Computed values

AlGaSbBi (space group I2₁2₁2₁, #24) | r2SCAN0 | mixing energy relative to Ga₂SbBi and Al₂SbBi in the P-4m2 structure: 2.314 meV atom⁻¹